Calculated properties

cubic SZn in F-43m, fully relaxed (111)[11-2] shear deformation | r²SCAN | shortest Zn-S distance (among the unstrained crystal's neighbours, at the highest stress) 2.31 Å | longest Zn-S distance (among the unstrained crystal's neighbours, at the highest stress) 2.48 Å